DFT results

α-cristobalite SiO2(101) with 4.9 single silanols per nm², band of the C-C stretch of CH bonded to two C and Ru (the lower in wavenumber of 2 such; one mode per cell) at the reacting site before the step O-Ru(C5H5)* + HCOOH → O-Ru(O2CH)* + CpH (earlier: RuCp2 binds at O-H and loses Cp as CpH), 1.6 nm² cell | r2SCAN+rVV10 (remark: not checked against measurements) | IR intensity per cell with the field normal to the surface: 5.6 km/mol
fully OH-passivated Si(111) (one group on each first-layer atom), band of the symmetric Mo-O stretch of O bonded to Mo (one mode per cell) at the reacting site after the step O-H* + MoO2Cl2 → O-MoO2Cl* + HCl, 1.2 nm² supercell | r2SCAN+rVV10 (remark: not checked against measurements; an idealized termination; the product may have lower forms) | IR intensity per cell with the field normal to the surface: 0.0 km/mol